MgHgZn₄S₆ (P3m1, #156), neutral mercury antisite on the zinc site (Hg_{Zn}) (site 1 of 4), relative to the pure elements, supercell of 36 atoms; PBEsol; formation energy: 1.29 eV
Ti4MoBi (C2/m); MACE-MPA-0 (machine-learned potential); volume per atom: 17.7 A^3/atom